With HSE06, we obtain for the (010) surface of Ga (Cmcm) (8.0 Å film) (remark: doubtful) a vacuum work function of 4.38 eV. Experiment gives Ga (Cmce) a work function of 4.2 eV (metallic).
Calculations on the neutral selenium self-interstitial in PtPd3Se8 (C2/m) (36-atom cell, μi = μi(pure element)) with LDA (remark: doubtful: it includes the strain energy of another functional's geometry) yield an E_form of 1.42 eV.
With r²SCAN0, we obtain for TlInCdGeSe4 (I222) a calculated energy band gap of 1.65 eV.
Calculations on the (11-20) surface of Ru4Rh3Ni (P-6m2) (6.7 Å film) with r2SCAN yield a near-Fermi-level density of states (DOS, window half-width ≈ 0.2 eV) of 1.166 states/eV per atom, a spin polarisation near the Fermi level of -7.32 % and a maximum spin magnetic moment on a single atom of 1.089 μ_B.
With SevenNet-0 (machine-learned potential), we obtain for Sc6PtS2 (P-62m) a mean atomic volume of 18.7 Å³ per atom.
Calculations on Sc6SiSe3S2 (C2/m) with r2SCAN yield a mean atomic volume of 19.6 Å³ per atom.
Calculations on Ca4Ag2Ga (R-3m) with MACE-MPA-0 (machine-learned potential) yield a mean atomic volume of 28.8 Å³ per atom.
With v2-sregTM, we obtain for ZrCd(110) (P4/nmm) (8.7 Å thin film) a vacuum work function of 3.77 eV.
With rVV10, we obtain for a neutral sulfur-site vacancy (next to 1 Pt and 2 Sn) in TiSn2PtS8 (P2/m) (24-atom cell, μi = μi(pure element)) an E_form of 1.58 eV.
With SOGGA, we obtain for a neutral tin-site vacancy in SnCo3Ge2 (P6/mmm) (36-atom cell, μi = μi(pure element)) (remark: doubtful: it includes the strain energy of another functional's geometry) an E_form of 3.98 eV.
Calculations on MgHf3N (Cmcm) with r2SCAN yield an a-axis length of 3.266 Å, a cell length b of 11.83 Å, a c lattice constant of 9.186 Å, a crystallographic density Dx of 10.74 g/cm^3, an average nearest-neighbour interatomic distance of 2.378 Å and a minimum distance between any two atoms of 2.206 Å.
With r2SCAN, we obtain for V5Al3 (I4/mmm) a near-Fermi-level density of states (DOS, window half-width ≈ 0.2 eV) of 0.775 states/eV per atom.
Calculations on SnNi2Se2S (C2/m) with HSE06 (remark: doubtful: it relaxed to a cell whose proportions differ from the given one's by over 8%) yield a calculated energy band gap of 0.26 eV.
With r2SCAN, we obtain for Sc2Al (P6_3/mmc) an a-axis length of 4.891 Å and a c lattice constant of 6.168 Å. Experimentally, it has a = 4.888, c = 6.166 Å (Ni2In type, powder, X-ray diffraction).
Calculations on Co2NiPd5 (P2/m) with MACE-MPA-0 (machine-learned potential) yield a polycrystalline shear wave velocity of 2.549 km s⁻¹ and a Debye characteristic temperature from elastic data of 352.8 K.
With r²SCAN+SOC, we obtain for a neutral ruthenium-site vacancy (next to 6 Ru, 1 Sb and 7 Ti) in Ti5Ru6Sb (Immm) (24-atom cell, μi = μi(pure element)) (remark: doubtful: it includes the strain energy of another functional's geometry) an E_form of 1.91 eV.
With r²SCAN+rVV10, we obtain for ordered ScSe0.5S0.5(11-20) (R3m) (9.1 Å thin film) a vacuum work function of 3.29 eV.
With rVV10, we obtain for a two-dimensional (2D) nanosheet of HfV2SnS8 (Pm) (layer number N = 1) a near-Fermi-level density of states (DOS, window half-width ≈ 0.2 eV) of 0.403 states/eV per atom, a spin polarisation near the Fermi level of 86.00 % and a maximum spin magnetic moment on a single atom of 1.018 μ_B.
Calculations on SrNiF6(11-20) (R-3m) (3.6 Å thin film) with HSE06 yield an ionization potential (IP) of 10.64 eV.
With TM, we obtain for lithium aluminum selenide(110) (I-42d) (4.1 Å thin film) an E_vac − E_CBM of 2.89 eV.
With MACE-MPA-0 (machine-learned potential), we obtain for Al2In4N5As (Cm) a K0 of 119 GPa.
With r2SCAN, we obtain for PdAu2In (I-4m2) a mean atomic volume of 17.5 Å³ per atom.
With HSE06, we obtain for nitrogen-site boron (next to 2 Ti and 4 Zr) in HfZr4TiN6 (Pm) (substitution level 1/12) a near-Fermi-level density of states (DOS, window half-width ≈ 0.4 eV) of 0.271 states/eV per atom.
Calculations on SnSi2Ge3(010) (Cmc2_1) (hydrogen-terminated film, 10.5 Å thick) with PBEsol yield an E_vac − E_CBM of 3.78 eV.